DFT results

amorphous oxide of Ga and Zn in the atomic ratio 5:1, O atom (bonded to 2 Ga and 1 Zn at 1.82 to 1.96 Å), undefected host, quenched structure no. 1 by r²SCAN (remark: such values missed their lab check; a learned potential made the glass) -> ¹⁷O NMR quadrupolar coupling parameter C_Q 4.55 MHz, EFG asymmetry parameter η 0.20
YTe3 (yttrium tritelluride) (space group #63), r²SCAN geometry, a < c < b setting by r2SCAN + Boltzmann transport with a constant mean free path (remark: not checked against measurements; without dispersion, so weakly bound layers or chains may lie too far apart) -> relative resistivity change in a transverse magnetic field (orbital effect, averaged over three axes, B times mean free path of 100 T nm) 1.7 %, relative resistivity change in a transverse magnetic field (orbital effect, averaged over three axes, B times mean free path of 1000 T nm) 84 %, orbital magnetoresistance with field parallel to current (average of three axes, B times mean free path = 100 T nm) 0.63 %, orbital magnetoresistance with field parallel to current (average of three axes, B times mean free path = 1000 T nm) 15 %
Si dangling bond (three O back bonds) near the interface of SiO2 with the polar faces of 4H-SiC, 4.6 Å into the amorphous SiO2 from interface 1, the Si face, (0001), of 4H-SiC against SiO2, total charge 0, reaction: Si• + HCl → Si-Cl + H by LC-ωPBE (remark: one path at one site in one model; a higher saddle may be missing; not checked against measurements) -> activation energy of the forward reaction 0.43 eV, back-reaction barrier, E_b,rev 0.73 eV
amorphous InGaZnO4 (a-InGaZnO4), O atom (neighbours Ga at 1.81 Å (which has 4 O), Zn at 1.97 Å (5 O), In at 2.10 Å (5 O); 3.6 Å from the defect) at interstitial H (charge -1; as H on metal; nearest metals Ga at 1.6 Å, Zn at 1.7 Å, In at 2.9 Å, Zn at 3.0 Å and Zn at 3.5 Å) by r²SCAN (remark: such values missed their lab check; a learned potential made the glass; usually not the lowest form at this charge; includes a lasting rearrangement of the glass) -> ¹⁷O NMR quadrupolar coupling parameter C_Q -3.54 MHz, EFG asymmetry parameter η 0.85
amorphous HfO2 with 6.7 OH per nm², H2O adsorbed on a full inhibitor layer of methoxytrimethylsilane (bound by SiMe3(OMe) + H* → SiC3H9* + CH4O; 2.5 per nm²), 1.19 nm² cell by r2SCAN+rVV10 (remark: this method missed its lab check on layers' densities and losses; one patch of a glass that a learned potential made) -> molecular adsorption energy, E(surface + molecule) − E(surface) − E(molecule) -1.02 eV
gaseous GeMe3(OAc)⁺, doublet, cation of: (acetato)trimethylgermane by ωB97X-D3(BJ) -> highest Hirshfeld-integrated spin density on a single methyl ligand 0.77, Hirshfeld spin population on the acetato ligand 0.04
bare Mo(110) slab, C atom (bonded to 3 H and N; one of 6 alike) of intact adsorbed ZrCp(NMe2)3, surface concentration Γ = 0.89 nm⁻² by PBEsol ΔSCF on r2SCAN+rVV10 geometries (remark: its lab check passed, but had no case like this) -> C 1s binding energy (referenced to the Fermi level, calibrated to one measured line) 285.54 eV
one Ta atom on a free-standing octahedral (1T) HfSe2 monolayer missing one Se atom from its upper face by RPBE on r2SCAN+rVV10 geometries (remark: not checked against measurements; may not be converged) -> activation energy for passing through the sheet from above, starting from the landing site 1.35 eV, through-sheet diffusion barrier from below, starting at the landing site 1.70 eV
Si-terminated bare CoSi2(111) surface (outermost trilayer Si-Co-Si), O atom (bonded to H and C; donating an H bond to O) of intact adsorbed acetylacetone (enol), surface concentration Γ = 0.91 nm⁻² by RPBE ΔSCF on r2SCAN+rVV10 geometries (remark: not checked against measurements) -> core-level O 1s binding-energy shift (relative to O bonded to H and C in gaseous Hacac, after adding the adsorbate-free surface's work function) -0.67 eV
bare Ru(0001), reaction F* + SiF3* → SiF4 (ligand's removal by a reducing agent's fragment; following SiF4 → SiF3* + F*; the grafted Si is bonded to three Ru of the surface), 1.01 nm² cell by transition-state theory on rev-vdW-DF2//r2SCAN+rVV10 (remark: not checked against measurements; the products lie above the transition state) -> log10[k(100 °C)/s⁻¹] 8.1, log10[k(200 °C)/s⁻¹] 8.9, log10[k(300 °C)/s⁻¹] 9.4, log10[k(400 °C)/s⁻¹] 9.8
beta-silicon nitride, Ir-on-Si substitution (Ir_Si), total spin moment of 0 μB in the +1 charge state and 1 μB in the 0 charge state by DD-r2SCAN -> (0/+) level relative to the valence band maximum 2.05 eV, (0/+) level's depth below the conduction band minimum 4.90 eV
bare Cu(111), reaction Hf(NEtMe)4 → C12H31HfN4* + H* (by C-H scission; Hf(NEtMe)4 = tetrakis(ethylmethylamido)hafnium) at a full inhibitor layer of acetylacetone (enol) (bound by Hacac → C5H7O2* + ½ H2; 2.7 per nm²), less one molecule per cell,, 1.48 nm² cell by r2SCAN+rVV10 (remark: not checked against measurements; from a constrained structure, not a true saddle; the inhibitors move aside, over an unknown barrier) -> transition-state energy referenced to the reactants at infinite separation -0.06 eV, energy barrier with respect to the adsorbed state 1.12 eV, ΔE_TS = E_TS(with inhibitor) − E_TS(without inhibitor), best site on each surface 1.27 eV